{"formula": "rutile SnO2", "sg": "P42/mnm", "case": "N on O's site, charge 0, spin 1/2, about C2v symmetry, nucleus: Sn with 5 O at 2.03 to 2.07 Å and 1 N at 2.10 Å, 2.1 Å from the atom with the most spin", "xc": "r2SCAN on HSE06 geometries", "remark": "the isotropic part lacks core polarization", "isotropic ¹¹⁹Sn hyperfine coupling constant A_iso [MHz]": 334, "anisotropic ¹¹⁹Sn hyperfine coupling constant b (A∥ = a + 2b) [MHz]": 10.1}